formula & system & functional & remark & adsorption energy before reaction, E(adsorbed) − E(separated) [eV] & energy of reaction between isolated reactants and isolated products [eV] & E(separated products, best site found) − E(separated reactants) [eV] & reaction energy excluding product desorption (separated reactants to adsorbed products) [eV] & energy needed to release the adsorbed product into the gas phase [eV] \\
\hline
Si(100)-(2×1), with one H on each dimer atom & reaction Si-H* + Si2Cl6 → Si-Si(SiCl3)Cl2* + HCl (ligand exchange on a hydrogen-ended surface; SiCl3 = trichlorosilyl), 1.18 nm² cell & RPBE//r²SCAN+rVV10 & not checked against measurements & 0.56 & 1.09 & 0.99 & 1.70 & -0.61 \\
α-cristobalite SiO2(101) with 4.9 single silanols per nm² & reaction O-WF5* + BEt3 → O-WEtF4* + BEt2F (ligand swap with a co-reactant; following O-H* + WF6 → O-WF5* + HF; the grafted W is bonded to one O of the surface), 1.63 nm² cell & RPBE//r²SCAN+rVV10 & not checked against measurements & 0.46 & 0.52 & 0.30 & 1.04 & -0.52 \\